Compound & Space group & Theory & Remark & Excess enthalpy over a mechanical mixture of P4/mmm NbAu6Ni and P4/mmm NbAu6Zn [meV atom⁻¹] \\
\hline
Nb2Au12ZnNi & I4/mmm, #139 & LDA & doubtful: it includes the strain energy of another functional's geometry & -0.928 \\